[hybrid DFT (HSE06)] Ti-Mo compound TiMo (Pmmn): mean atomic volume = 16 Å3/atom
[rMS-RPBEl] Mo6SnGe (P4/mmm): ΔHf = 0.2 eV/atom
[HSE06+D3] CH7P7O4 (Pc), -1% biaxial strain in the (100) plane: calculated direct gap Eg,dir = 2.354 eV, strain energy Es = 0.397 meV/atom, mean in-plane stress σ∥ (positive = tensile) = -0.284 GPa
[PET-MAD-S 1.6 (machine-learned potential)] Na-Sn-Bi compound NaSnBi (P63mc): mean atomic volume = 33 Å3/atom
[HSE06+D3(BJ)] C46H26Br6N8O12 (P-1), at 3 GPa: mean atomic volume = 10 Å3/atom
[DFT-PBEsol] titanium tantalum chromium boride Ti4TaCrB4 (P3m1): ΔHf = -0.1 eV/atom
[DFT-PBEsol] W-Ru-Ti compound W3Ru4Ti (I4/mmm), with the lattice vectors of Nb3Ru4Ti: density of electronic states g(E) within roughly 0.2 eV on either side of the Fermi level = 0.814 states/eV per atom, GH = 78.17 GPa, E_Hill = 212.3 GPa, C11 = 349.4 GPa, C12 = 164.0 GPa, C13 = 224.7 GPa
[DFT-PBEsol] BaSiCl6 (Fm-3m): CBM effective mass = 0.56 m_e